Simulation summary

Fe Σ5(210) with B and Y by spin-polarised PBE → interfacial energy of the grain boundary -2.46 J/m^2, energy change on solute segregation -2.31 eV per solute, E_seg of the least bound solute -1.89 eV, e_GB 1.42 Å
W Σ5(310) CSL boundary with two atoms of boron by PBE → interfacial energy of the grain boundary -2.03 J/m^2, e_GB 0.469 Å
(10-12) twin boundary in Ru with co-segregated Be and Zr by PBE → interfacial energy of the grain boundary -0.293 J/m^2, interfacial separation energy 5.13 J/m^2, embrittling potency 0.380 eV per solute
Al Σ5(310) with Au and Y by DFT (PBE) → interfacial energy of the grain boundary -0.844 J/m^2, interfacial separation energy 2.06 J/m^2, energy change on solute segregation -1.05 eV per solute, E_seg of the least bound solute -0.689 eV